Simulation summary

Formula & Symmetry & Theory & Remark & Enthalpy of mixing ΔH_mix from the R-3m end members YIn3N4 and YAl3N4 [meV/atom] \\
\hline
Al5InN8Y2 & R-3m, #166 & PET-OMAD-S+D3(BJ) (machine-learned potential) & doubtful: the cell and its end members may not have kept one structure & 34.30 \\